Within LC-ωPBE-D3(BJ)/SMD//B3LYP-D4, the aqueous cleavage of the Si-N bond of Si(OSi(OH)3)(OH)2-NHSiH3 (a cluster model of nitride with silica on it) by water (helped by NH3) (3 further explicit waters, etchant at 1 mol/L, associative path) (remark: this method missed its lab check; the change with temperature is unreliable; ωB97M-V's Si-N barriers are far below those from measured etch rates) is found to have a log10 k (Eyring, per bond, k in s⁻¹, 80 °C, 1 M etchant) of 2.5. acid-promoted hydrolysis of the W–N linkage in WO2(OH)-NHWO2OH, a molecular model of surface-oxidised tungsten nitride, by H3O⁺ in the aqueous phase (3 further explicit waters, etchant at 1 mol/L, hydrolysis) was studied in LC-ωPBE-D3(BJ)/SMD//B3LYP-D4 (remark: this method missed its lab check; the change with temperature is unreliable; the metal has fewer neighbors than in many solids, so may react far more easily than its film; the metal may hold too few waters; ωB97M-V's barriers on metals are below measured ones; forms with a further bridge, which can be much lower, were left out), where its log10 k (Eyring, per bond, k in s⁻¹, 80 °C, 1 M etchant) equals 6.1 and its log10 k (Eyring, per bond, k in s⁻¹, 160 °C, 1 M etchant) equals 7.2. the HF2⁻/NH4⁺ etching of the Si-H bond of the SiH(GeH3)2-H cluster (model for SiGe) in water (3 further explicit waters, etchant at 1 mol/L, its parts already together, associative path) was studied in LC-ωPBE-D3(BJ)/SMD//B3LYP-D4 (remark: this method missed its lab check; the change with temperature is unreliable), where its log10 of the reaction rate per bond in 1/s from the Eyring equation at 80 °C with the preassociated etchant complex at 1 M equals -1.1. Si-Si oxidation in the Si(SiH3)F2-SiH3 silicon cluster model by H2O2(aq) (6 further explicit waters, etchant at 1 mol/L, multistep oxidation) was studied in LC-ωPBE-D3(BJ)/SMD//B3LYP-D4 (remark: this method missed its lab check; the change with temperature is unreliable), where its log10 k (Eyring, per bond, k in s⁻¹, 80 °C, 1 M etchant) equals -1.3. Within r2SCAN-D4/SMD//B3LYP-D4, the reaction of H2SO4 with MoO2(OH)–OMoO2OH (model compound for MoO3) that cleaves the Mo–O linkage in aqueous solution (3 further explicit waters, etchant at 1 mol/L, its parts already together, a path on which the metal first binds the new group) (remark: this method missed its lab check; the change with temperature is unreliable; the metal has fewer neighbors than in many solids, so may react far more easily than its film; the metal may hold too few waters; ωB97M-V's barriers on metals are below measured ones; forms with a further bridge, which can be much lower, were left out) is found to have a log10 of the reaction rate per bond in 1/s from the Eyring equation at 80 °C with the preassociated etchant complex at 1 M of 5.5 and a log10 of the reaction rate per bond in 1/s from the Eyring equation at 160 °C with the preassociated etchant complex at 1 M of 4.8. the aqueous SiH2(OH)-SiH3 + H2O reaction assisted by H3PO4 (Si–Si cleavage in a cluster model of silicon) (3 further explicit waters, etchant at 1 mol/L, direct path with no adduct) was studied in PBE0-D3(BJ)/SMD//B3LYP-D4 (remark: this method missed its lab check; the change with temperature is unreliable), where its log10 k (Eyring, per bond, k in s⁻¹, 80 °C, 1 M etchant) equals -5.1 and its log10 k (Eyring, per bond, k in s⁻¹, 160 °C, 1 M etchant) equals -3.6. the aqueous cleavage of the B-O bond of B(OH)2-OSi(OH)3 (a cluster model of borosilicate glass) by H3PO4 with H3O⁺ (3 further explicit waters, etchant at 1 mol/L, its parts already together, associative path) was studied in ωB97M-V/C-PCM//B3LYP-D4 (remark: this method missed its lab check; the change with temperature is unreliable), where its log10 of the reaction rate per bond in 1/s from the Eyring equation at 80 °C with the preassociated etchant complex at 1 M equals 0.1 and its log10 of the reaction rate per bond in 1/s from the Eyring equation at 160 °C with the preassociated etchant complex at 1 M equals 0.3. Within ωB97M-V/C-PCM//B3LYP-D4, the aqueous cleavage of the Si-O bond of SiH(SiH3)2-OH (a cluster model of silicon) by OH⁻ (3 further explicit waters, etchant at 1 mol/L, associative path) (remark: this method missed its lab check; the change with temperature is unreliable) is found to have a log10 k (Eyring, per bond, k in s⁻¹, 80 °C, 1 M etchant) of 5.2. Within LC-ωPBE-D3(BJ)/SMD//B3LYP-D4, HF2⁻-induced splitting of SiH2(GeH3)-GeH3 (SiGe model cluster) at its Si–Ge bond under aqueous conditions (1 further explicit water, etchant at 1 mol/L, associative path) (remark: this method missed its lab check; the change with temperature is unreliable; a lower path may exist; with so few waters the barrier may be far off; ωB97M-V's barriers for Ge and SiGe are far above those from measured etch rates) is found to have a log10 k (Eyring, per bond, k in s⁻¹, 80 °C, 1 M etchant) of -4.9. the reaction of H3PO4 with TaO(OH)2–OTaO(OH)2 (model compound for Ta2O5) that cleaves the Ta–O linkage in aqueous solution (3 further explicit waters, etchant at 1 mol/L, a path on which the metal first binds the new group) was studied in r2SCAN-D4/SMD//B3LYP-D4 (remark: this method missed its lab check; the change with temperature is unreliable; the metal has fewer neighbors than in many solids, so may react far more easily than its film; the metal may hold too few waters; ωB97M-V's barriers on metals are below measured ones; forms with a further bridge, which can be much lower, were left out), where its log10 k (Eyring, per bond, k in s⁻¹, 80 °C, 1 M etchant) equals 3.6 and its log10 k (Eyring, per bond, k in s⁻¹, 160 °C, 1 M etchant) equals 5.1. Within ωB97M-V/C-PCM//B3LYP-D4, the aqueous oxidation of the Si-Si bond of SiF3-SiH2CH3 (a cluster model of carbon-doped silicon) by H2O2 (3 further explicit waters, etchant at 1 mol/L, multistep oxidation) (remark: this method missed its lab check; the change with temperature is unreliable) is found to have a log10 k (Eyring, per bond, k in s⁻¹, 80 °C, 1 M etchant) of -1.1. Within LC-ωPBE-D3(BJ)/SMD//B3LYP-D4, the aqueous cleavage of the B-O bond of BF2-OSi(OH)3 (a cluster model of borosilicate glass) by two HF (3 further explicit waters, etchant at 1 mol/L, its parts already together, associative path) (remark: this method missed its lab check; the change with temperature is unreliable; rough, as its top isn't a saddle) is found to have a log10 of the reaction rate per bond in 1/s from the Eyring equation at 80 °C with the preassociated etchant complex at 1 M of 0.8. Within r2SCAN-D4/SMD//B3LYP-D4, the H3PO4-assisted hydrolysis of the Si-O bond of SiF3-OH in aqueous solution (3 further explicit waters, etchant at 1 mol/L, associative path) (remark: this method missed its lab check; the change with temperature is unreliable) is found to have a log10 k (Eyring, per bond, k in s⁻¹, 80 °C, 1 M etchant) of 6.5 and a log10 k (Eyring, per bond, k in s⁻¹, 160 °C, 1 M etchant) of 5.8. Within ωB97M-V/C-PCM//B3LYP-D4, the oxidation of the Si–H bond in the silicon cluster model Si(SiH3)(OH)2–H by ClO⁻ in aqueous solution (3 further explicit waters, etchant at 1 mol/L, multistep oxidation) (remark: this method missed its lab check; the change with temperature is unreliable; only the oxidant's O transfer was searched, and its Cl transfer may be much faster) is found to have a log10 k (Eyring, per bond, k in s⁻¹, 80 °C, 1 M etchant) of 2.1. the aqueous cleavage of the Si-Si bond of SiF3-SiH2PH2 (a cluster model of phosphorus-doped silicon) by HF (3 further explicit waters, etchant at 1 mol/L, associative path) was studied in ωB97M-V/C-PCM//B3LYP-D4 (remark: this method missed its lab check; the change with temperature is unreliable), where its log10 k (Eyring, per bond, k in s⁻¹, 80 °C, 1 M etchant) equals -7.2. the aqueous cleavage of the Si-Br bond of Si(SiH3)3-Br (a cluster model of silicon after a halogen's etch) by water (helped by F⁻) (3 further explicit waters, etchant at 1 mol/L, associative path) was studied in r2SCAN-D4/SMD//B3LYP-D4 (remark: this method missed its lab check; the change with temperature is unreliable; rough, as its top isn't a saddle), where its log10 k (Eyring, per bond, k in s⁻¹, 80 °C, 1 M etchant) equals 7.6. Within LC-ωPBE-D3(BJ)/SMD//B3LYP-D4, the Si–N bond-breaking step in the wet etching of SiCN (modeled by the Si(CH3)(OH)2-NHSiH3 cluster) by aqueous HF with HCl (3 further explicit waters, etchant at 1 mol/L, its parts already together, associative path) (remark: this method missed its lab check; the change with temperature is unreliable; ωB97M-V's Si-N barriers are far below those from measured etch rates) is found to have a log10 of the reaction rate per bond in 1/s from the Eyring equation at 80 °C with the preassociated etchant complex at 1 M of 7.1. Within r2SCAN-D4/SMD//B3LYP-D4, the aqueous cleavage of the Si-O bond of Si(OH)3-OSi(OH)F2 (a cluster model of SiO2) by HF2⁻ (3 further explicit waters, etchant at 1 mol/L, associative path) (remark: this method missed its lab check; the change with temperature is unreliable) is found to have a log10 k (Eyring, per bond, k in s⁻¹, 80 °C, 1 M etchant) of 6.7. Within LC-ωPBE-D3(BJ)/SMD//B3LYP-D4, the aqueous reaction SiF3-N(SiH3)2 + NH2O⁻ (Si–N scission, SiN_x cluster model) (3 further explicit waters, etchant at 1 mol/L, associative path) (remark: this method missed its lab check; the change with temperature is unreliable; ωB97M-V's Si-N barriers are far below those from measured etch rates) is found to have a log10 k (Eyring, per bond, k in s⁻¹, 80 °C, 1 M etchant) of 6.0. the aqueous cleavage of the Si-Br bond of Si(SiH3)3-Br (a cluster model of silicon after a halogen's etch) by water (helped by H3PO4) (3 further explicit waters, etchant at 1 mol/L, associative path) was studied in PBE0-D3(BJ)/SMD//B3LYP-D4 (remark: this method missed its lab check; the change with temperature is unreliable; another of the molecules may react from a side branch more easily; rough, as its top isn't a saddle), where its log10 k (Eyring, per bond, k in s⁻¹, 80 °C, 1 M etchant) equals 5.8 and its log10 k (Eyring, per bond, k in s⁻¹, 160 °C, 1 M etchant) equals 5.3. Within PBE0-D3(BJ)/SMD//B3LYP-D4, hydrolysis of the Ga–O bond in the Ga2O3 cluster model GaCl2(H2O)-OGa(OH)2(H2O) by H2O in aqueous solution (3 further explicit waters, in pure water, hydrolysis) (remark: this method missed its lab check; the change with temperature is unreliable; the metal has fewer neighbors than in many solids, so may react far more easily than its film; the metal may hold too few waters; ωB97M-V's barriers on metals are below measured ones; forms with a further bridge, which can be much lower, were left out) is found to have a log10 of the Eyring rate constant per bond (s⁻¹) in pure water at 80 °C of 7.5 and a log10 of the Eyring rate constant per bond (s⁻¹) in pure water at 160 °C of 7.0. the aqueous cleavage of the Si-O bond of Si-OH at a bridgehead of the cage Si(OSiH2O)3SiH (a cluster model of SiO2) by acid hydrolysis with H3O⁺ (3 further explicit waters, etchant at 1 mol/L, associative path) was studied in r2SCAN-D4/SMD//B3LYP-D4 (remark: this method missed its lab check; the change with temperature is unreliable; probably too high, as the hydronium must stay beside the bond), where its log10 k (Eyring, per bond, k in s⁻¹, 80 °C, 1 M etchant) equals -0.7 and its log10 k (Eyring, per bond, k in s⁻¹, 160 °C, 1 M etchant) equals -0.1. Within ωB97M-V/C-PCM//B3LYP-D4, H3O⁺-assisted cleavage of the Ti–O bond by HF in water for the Ti(OH)3-OTi(OH)3 cluster model of TiO2 (3 further explicit waters, etchant at 1 mol/L, its parts already together, a path on which the metal first binds the new group) (remark: this method missed its lab check; the change with temperature is unreliable; rough, as its top isn't a saddle; the metal has fewer neighbors than in many solids, so may react far more easily than its film; the metal may hold too few waters; ωB97M-V's barriers on metals are below measured ones; forms with a further bridge, which can be much lower, were left out) is found to have a log10 of the reaction rate per bond in 1/s from the Eyring equation at 80 °C with the preassociated etchant complex at 1 M of 0.7. the reaction of H3PO4 with In(OH)F(H2O)–OIn(OH)2(H2O) (model compound for In2O3) that cleaves the In–O linkage in aqueous solution (3 further explicit waters, etchant at 1 mol/L, a path on which the metal first binds the new group) was studied in PBE0-D3(BJ)/SMD//B3LYP-D4 (remark: this method missed its lab check; the change with temperature is unreliable; the metal has fewer neighbors than in many solids, so may react far more easily than its film; the metal may hold too few waters; ωB97M-V's barriers on metals are below measured ones; forms with a further bridge, which can be much lower, were left out), where its log10 k (Eyring, per bond, k in s⁻¹, 80 °C, 1 M etchant) equals 6.5 and its log10 k (Eyring, per bond, k in s⁻¹, 160 °C, 1 M etchant) equals 7.5. Within LC-ωPBE-D3(BJ)/SMD//B3LYP-D4, the aqueous cleavage of the Ti-O bond of TiF3-OSi(OH)3 (a cluster model of a silicate of Ti) by HF2⁻ (3 further explicit waters, etchant at 1 mol/L, a path on which the metal first binds the new group) (remark: this method missed its lab check; the change with temperature is unreliable; the metal has fewer neighbors than in many solids, so may react far more easily than its film; the metal may hold too few waters; ωB97M-V's barriers on metals are below measured ones; forms with a further bridge, which can be much lower, were left out) is found to have a log10 k (Eyring, per bond, k in s⁻¹, 80 °C, 1 M etchant) of 7.7. Within ωB97M-V/C-PCM//B3LYP-D4, the aqueous oxidation of the Si-H bond of SiH-H on an edge of a ten-atom cage cut from silicon and capped with H, as on a (100) face (a cluster model of silicon) by H2SO5 (3 further explicit waters, etchant at 1 mol/L, its parts already together, one-step oxidation) (remark: this method missed its lab check; the change with temperature is unreliable; B3LYP-D4 and ωB97M-V disagree, so the saddle may be misplaced; probably too high, as this functional overestimates saddles with a long O-O bond) is found to have a log10 of the reaction rate per bond in 1/s from the Eyring equation at 80 °C with the preassociated etchant complex at 1 M of -11.1 and a log10 of the reaction rate per bond in 1/s from the Eyring equation at 130 °C with the preassociated etchant complex at 1 M of -9.2. acidic hydrolytic cleavage of the Ge-Ge linkage in the Ge cluster model GeH2(OH)-GeH3 with aqueous H3O⁺ (3 further explicit waters, etchant at 1 mol/L, direct path with no adduct) was studied in PBE0-D3(BJ)/SMD//B3LYP-D4 (remark: this method missed its lab check; the change with temperature is unreliable; probably too high, as the hydronium must stay beside the bond; ωB97M-V's barriers for Ge and SiGe are far above those from measured etch rates), where its log10 k (Eyring, per bond, k in s⁻¹, 80 °C, 1 M etchant) equals -14.9 and its log10 k (Eyring, per bond, k in s⁻¹, 160 °C, 1 M etchant) equals -11.5. Within PBE0-D3(BJ)/SMD//B3LYP-D4, the aqueous cleavage of the Si-C bond of Si(OH)3-CF3 (a cluster model of a low-k film, as made or after a plasma) by HF (3 further explicit waters, etchant at 1 mol/L, associative path) (remark: this method missed its lab check; the change with temperature is unreliable) is found to have a log10 k (Eyring, per bond, k in s⁻¹, 80 °C, 1 M etchant) of -1.3. the aqueous cleavage of the Si-F bond of Si(OSiH3)3-F (a cluster model of fluorinated SiO2) by OH⁻ (3 further explicit waters, etchant at 1 mol/L, associative path) was studied in ωB97M-V/C-PCM//B3LYP-D4 (remark: this method missed its lab check; the change with temperature is unreliable; rough, as its top isn't a saddle), where its log10 k (Eyring, per bond, k in s⁻¹, 80 °C, 1 M etchant) equals 5.2. the aqueous cleavage of the Sc-N bond of Sc(OH)2(H2O)-NHSc(OH)2(H2O) (a cluster model of ScN) by HCl (3 further explicit waters, etchant at 1 mol/L, its parts already together, a path on which the metal first binds the new group) was studied in ωB97M-V/SMD//B3LYP-D4 (remark: this method missed its lab check; the change with temperature is unreliable; the metal has fewer neighbors than in many solids, so may react far more easily than its film; the metal may hold too few waters; ωB97M-V's barriers on metals are below measured ones; forms with a further bridge, which can be much lower, were left out), where its log10 of the reaction rate per bond in 1/s from the Eyring equation at 80 °C with the preassociated etchant complex at 1 M equals 2.3. Si-N bond scission by aqueous HF in Si(OH)3-NHSiH3 (a model cluster for Si3N4) (4 further explicit waters, etchant at 1 mol/L, associative path) was studied in LC-ωPBE-D3(BJ)/SMD//B3LYP-D4 (remark: this method missed its lab check; the change with temperature is unreliable; ωB97M-V's Si-N barriers are far below those from measured etch rates), where its log10 k (Eyring, per bond, k in s⁻¹, 80 °C, 1 M etchant) equals 2.9. Within LC-ωPBE-D3(BJ)/SMD//B3LYP-D4, the reaction of HCl with Al(OH)2(H2O)–OAl(OH)2(H2O) (model compound for Al2O3) that cleaves the Al–O linkage in aqueous solution (3 further explicit waters, etchant at 1 mol/L, its parts already together, a path on which the metal first binds the new group) (remark: this method missed its lab check; the change with temperature is unreliable; the vibrations don't confirm a saddle; the metal has fewer neighbors than in many solids, so may react far more easily than its film; the metal may hold too few waters; ωB97M-V's barriers on metals are below measured ones; forms with a further bridge, which can be much lower, were left out) is found to have a log10 of the reaction rate per bond in 1/s from the Eyring equation at 80 °C with the preassociated etchant complex at 1 M of 5.3.